Computed values

compound & symmetry & system & functional & remark & result \\
\hline
B-diniobium pentoxide & - & phosphorus atom occupying a niobium lattice site & r²SCAN & - & Bader charge of the P atom in charge state +4 3.88 e; Bader charge of the P atom in charge state +2 3.89 e; Bader charge of the P atom in charge state 0 3.85 e; Bader charge of the P atom in charge state -2 2.56 e \\
bare Ru(0001) vs. methylated a-SiO2 as a SiOCH model (2.8 nm⁻² Si-CH3, 1.4 nm⁻² OH) & - & initial uptake of dicarbonyl(cyclopentadienyl)(ethyl)ruthenium after the inhibitor acetic acid (100 Pa; a layer with a one-molecule gap in each cell wherever it stays, which leaves SiOCH with none), at 10 Pa precursor & transition-state theory on r2SCAN+rVV10 (no better than guessing on published processes) & this method missed its lab check on sticking probabilities; first steps on ideal surfaces, not a film's selectivity; one patch of a glass that a learned potential made; the slab may have a lower form; this approach missed its lab check on selectivity; uptake on Ru(0001) is rough & log10 of the Ru(0001)/SiOCH uptake rate ratio at 150 °C 1.4; log10 of the Ru(0001)/SiOCH uptake rate ratio at 250 °C -0.1; log10 of the Ru(0001)/SiOCH uptake rate ratio at 350 °C -1.0 \\
gas-phase dissociation AlMe2(SMe)⁺ → AlMe2 + SMe⁺ & - & - & ωB97M-V//ωB97X-D3(BJ) & not checked against measurements & E_diss at 0 K 4.64 eV \\
Ru(0001), with a quarter layer of O in hcp hollows (2×2) & - & N atom (in C6H18N3Sn; bonded to 2 C and Sn, and to Ru of the surface) of reacted Sn(NMe2)4 (split into C6H18N3Sn (on Ru) and C2H6N (on Ru)), coverage 0.99 per nm² & RPBE ΔSCF on r2SCAN+rVV10 geometries & its lab check passed, but had no case like this; other products may be lower & Fermi-referenced N 1s XPS binding energy calibrated to a single measured peak 398.08 eV \\
a-In–Ga–Zn–O with cation ratio In:Ga:Zn = 1:1:4 & - & O atom (bonded to 2 In and 1 Zn; 2.62 Å from the defect) at an O vacancy holding two H (charge +2; as one H on metal and a hydroxyl; the missing O was bonded to 2 Ga and 1 Zn; nearest metals Ga at 1.8 Å, Zn at 1.9 Å, Ga at 2.0 Å, Ga at 3.2 Å and Ga at 3.4 Å) & HSE06 on r2SCAN geometries & such values missed their lab check; a learned potential made the glass & C_Q (e²qQ/h) of ¹⁷O 4.78 MHz \\
N2H4 adsorbed on the bare (111) facet of Pt & - & molecularly adsorbed at 0.94 per nm² & r2SCAN+rVV10 & - & Bader charge on the adsorbate (net, positive for electron loss) 0.34 e; adsorption-induced work function change -0.79 eV \\
H/Si0.5Ge0.5(100)-(2×1) with two H per dimer, one on each atom & - & adsorbed product of the step Si-H* + SiH2Cl2 → Si-SiH2Cl* + HCl, adsorbed at an areal density of 0.82/nm² & r2SCAN on r2SCAN+rVV10 geometries & one random arrangement of the alloy; the product may have lower forms & adsorption-induced vacuum level shift ΔE_vac (relative to the surface without adsorbate) 0.21 eV \\
a-InGaZnO4 & - & Zn atom (bonded to 4 O; 3.38 Å from the defect) at an O vacancy (charge +2; the missing O was bonded to 2 Ga and 1 Zn; nearest metals Ga at 2.1 Å, Zn at 2.2 Å, Ga at 2.6 Å, Zn at 3.0 Å and In at 3.2 Å) & HSE06 on r2SCAN geometries & such values missed their lab check; a learned potential made the glass & ⁶⁷Zn quadrupole coupling constant (C_Q) 30.3 MHz \\
Na2 Tl1 & No. 20 & geometry optimized at the r²SCAN level, axis convention a < c < b & LAK + Boltzmann transport with a constant relaxation time & the same calculation in r2SCAN missed its lab check on Hall coefficients for a constant mean free path & weak-field ordinary Hall coefficient at 295 K with the magnetic field along the a axis -21.1 ×10⁻¹⁰ m³/C; ordinary Hall effect (OHE) coefficient in a weak b-axis magnetic field at 295 K (negative for electrons) -86.0 ×10⁻¹⁰ m³/C; weak-field ordinary Hall constant at 295 K for a c-axis field (positive if hole-like) -139 ×10⁻¹⁰ m³/C; ordinary Hall coefficient R0 in the weak-field limit at 295 K, averaged over directions (negative for electron-like carriers) -82.2 ×10⁻¹⁰ m³/C \\
the aqueous cleavage of the Ge-Ge bond of Ge(GeH3)2(OH)-GeH3 (a cluster model of germanium) by HF2⁻ & - & 3 further explicit waters, etchant at 1 mol/L, direct path with no adduct & ωB97M-V/SMD//B3LYP-D4 & this method missed its lab check & ΔG(separated reactants → reactant complex) at 25 °C 20.1 kJ mol⁻¹; Gibbs free energy change from the isolated reactants to the first transition state, where the germanium–fluorine bond forms and the germanium–germanium bond breaks, at 25 °C 119.0 kJ mol⁻¹; Gibbs energy with respect to the infinitely separated reactants of the intermediate with the bond cleaved and a new group attached to the centre at 25 °C 113.7 kJ mol⁻¹; Gibbs free energy change from the isolated reactants to the second transition state (involving 3 H transfers) at 25 °C 135.3 kJ mol⁻¹; Gibbs free energy change from the separated reactants to the product complex at 25 °C 10.7 kJ mol⁻¹ \\
wurtzite aluminium nitride & - & potassium atom occupying an aluminum lattice site, defect charge of -2 & PBEsol & - & d_K–N (3 nearest N) 2.32 angstrom; harmonic potassium–nitrogen stretch constant for the 3 closest nitrogen atoms 7.0 eV/Å²; K–N distance (4th nearest N atom) 2.39 angstrom; k_stretch(K–N) for the 4th nearest N 5.9 eV/Å² \\
atomic H adlayer on Al/Ni-terminated NiAl(110) & - & A = 0.94 nm² & rev-vdW-DF2 & not checked against measurements; the surface itself rearranges & average formation energy per adsorbate with respect to H2 gas, 21.3 adsorbates/nm² 0.01 eV; average formation energy per adsorbate with respect to H2 gas, 23.4 adsorbates/nm² 0.06 eV \\
rhombohedral InGaZnO4 (R3m) with Zr substituting for 11.1% of the Ga (1.4×10²¹ dopants per cm³) & - & ordered uncharged dopants in a crystal with separate gallium and zinc layers, r2SCAN-optimized lattice of the undoped material, spin-orbit effects ignored & HSE06 on r2SCAN geometries & this method missed its lab check & EF relative to the VB edge 4.288 eV; optical band gap widening 1.306 eV; m*_opt (electrons) 0.450 m_0; unscreened plasma frequency 2.04 eV \\
wurtzite GaN with 16.7% Mg and 16.7% Ti on the cation sublattice & - & (0001) thin film under -2% biaxial strain, one quasirandom Ga32Mg8Ti8N48 supercell & r²SCAN & not checked against measurements & ε11^S (static, ⊥ c) 10.42; clamped static relative permittivity along the c axis 11.99 \\
one added water molecule (whole or as two hydroxyls) in amorphous In-Zn oxide (In:Zn = 2:1) & - & at a site beside a void where it rests at charge 0 as two hydroxyls, with O bonded to Zn at 2.05 Å, In at 2.16 Å, In at 2.22 Å, and O bonded to Zn at 1.93 Å, In at 2.12 Å, Fermi level at the conduction band minimum, against water vapour & HSE06 & a learned potential made the glass; not checked against measurements, and a related check on crystals missed; without dispersion; one site in one model & E^f (q = 0) -0.96 eV \\
the reaction CH3C(CH2)NH2* → CH3C(CH)NH2* + H* on Co(0001) & - & - & harmonic transition-state theory on r2SCAN+rVV10//rev-vdW-DF2 & the same calculation in rev-vdW-DF2 missed its lab check on barriers & log10(k1/s⁻¹), forward step, T = 200 °C 9.0; log10(k1/s⁻¹), forward step, T = 300 °C 9.7; log10(k1/s⁻¹), forward step, T = 400 °C 10.2; log10 of the site-normalized backward rate constant in s⁻¹ at unit coverages, 300 °C 7.3; log10 of the reactive sticking coefficient at 300 °C 0.0 \\